## ThIn3 (Pm-3m), (111) surface, ending in ThIn3 over ThIn3
DFT-r2SCAN results
vacuum work function: 3.86 eV

## SmRhSn (#189), Cu as a dilute alloying solute
DFT-r2SCAN results
remark: it replaces Rh; with a chemical potential of -1.03 eV for the replaced atom
solution energy referenced to the solute's elemental chemical potential: -0.17 eV

## triclinic tungsten trioxide (#2)
DFT-r2SCAN results
ΔE_hull: 0.0 meV/atom
cohesive energy Ec: 6.44 eV per atom
ρ: 7.19 g/cc
DFT+SOC formation energy: -2.298 eV per atom
measured: cohesive energy 6.3084 eV per atom (triclinic, 0 K), density 7.16 g/cm³ (triclinic), formation enthalpy -843 kJ/mol, or -2.18 eV/atom (triclinic)

## Na2Mn3Cl8 (R-3m), (10-11) surface, ending in half a plane of Cl over Na, from the bulk band edges
DFT-HSE06 results
conduction band minimum below the vacuum level: 2.83 eV

## Ga2AlN3 (#44), point defect N_Ga
r2SCAN with HSE06 band edges results
E(-/2-) - E_VBM: 3.70 eV
E_CBM - E(-/2-): 0.06 eV

## α-Al2O3 (R-3c), Mg on Al's site next to interstitial Cu
DFT-r2SCAN results
remark: Mg_Al–Cu_i can rearrange into a lower defect
E(+/0) - E_VBM: 2.55 eV

## RbTi2Br9 (#13), point defect Al_Ti
r2SCAN+rVV10 with HSE06 band edges results
remark: further charges may be stable
luminescence band width at 300 K for capture of an electron by the defect with charge 0: 0.47 eV

## Ba2MgBi2 (Cmc21), La on Ba's site, site 4a at 0 0.03 0
DFT-HSE06 results
remark: further charges may be stable
E(+/0) - E_VBM: 0.95 eV
E_CBM - E(+/0): 0.00 eV

## alpha-silicon nitride (#159), point defect P_N, on the 6c site with fractional coordinates (0.0, 0.69, 0.04)
DD-RSH-CAM results
remark: further charges may be stable
luminescence band width at 300 K for capture of an electron by the defect with charge +1: 0.64 eV

## tungsten (W) (#229), Ga as a dilute alloying solute
DFT-r2SCAN results
remark: it replaces W
solution energy referenced to the solute's elemental chemical potential: 0.72 eV
solution energy E_sol at solute saturation: 0.83 eV
ΔV: -1.3 Å³ per solute atom
E_bind of the solute with its most strongly bound neighboring vacancy: 0.43 eV

## AgIr(SO4)2 (#12), point defect Cd_Ag
r2SCAN with HSE06 band edges results
remark: further charges may be stable
unpaired electron number in the q = +1 state: 0.00
unpaired electron number in the q = 0 state: 1

## orthorhombic CaTiO3 (Pnma), Cl on O's site, site 4c at 0.48 0.25 0.58
DFT-HSE06 results
remark: further charges may be stable; By its imaginary polar vibration the perfect crystal would distort at 0 K, and these numbers are for the undistorted form
E(+/0) - E_VBM: 3.92 eV
E_CBM - E(+/0): 0.00 eV